When Rh on the Cu site (site 2 of 2) in kesterite Cu2ZnSnSe4 in I-4 (on 1 of 10 sublattice sites) is calculated with optB88-vdW (remark: doubtful), the energy of substitution is 1.4 eV.

When a Ti4Nb3(110) slab in I4/mmm (d_slab = 6.9 Å) is calculated with r²SCAN, the specific surface energy is 2.0 J m-2.

When a SrAsH(110) slab in P21/m (d_slab = 12.6 Å) is calculated with GGA-PBEsol, the specific surface energy is 0.4 J m-2.

When TaAu4 in I4/m is calculated with AM05, the theoretical band gap is 0.0 eV.

When a LaY3S6(010) slab in P21/m (d_slab = 6.0 Å) is calculated with r²SCAN, the theoretical direct band gap is 2.445 eV.

We ran HISS on a 2D sheet of Ca2FeO3Br in P4/nmm (1 layer thick) (remark: not the ground state) and found that its largest single-site spin moment (m_max) is 4.091 μ_B.

When a neutral Pd vacancy (site 1 of 2) in La8PtPd5 in I-4 (supercell size: 28 atoms) is calculated with HSE06, the DOS within ~0.4 eV of E_F is 0.782 states/eV per atom.

When a MnCo2Ga3(110) slab in P4/mmm (d_slab = 3.9 Å) is calculated with HSE06, the theoretical band gap is 0.0 eV.

When GaAl3P2As2 in P-4m2 is calculated with DD-RSH-CAM, the theoretical width of the largest electronic gap close to E_F is 2.203 eV and the theoretical energy gap between occupied and unoccupied states is 2.203 eV.

We ran GAM on a neutral Cu vacancy in Ag5Cu2 in C2/m (35-atom cell) and found that its DOS within ~0.4 eV of E_F is 0.279 states/eV per atom.

When Cd on the Al site in Hf6InAl in P4/mmm (on 1 of 4 sublattice sites) is calculated with vdW-DF3-opt1, the DOS within ~0.4 eV of E_F is 0.787 states/eV per atom.

We ran r²SCAN on I on the Te site in PtTe in R-3m (on 1 of 26 sublattice sites) (remark: doubtful: it includes the strain energy of another functional's geometry) and found that its energy of substitution is 0.4 eV.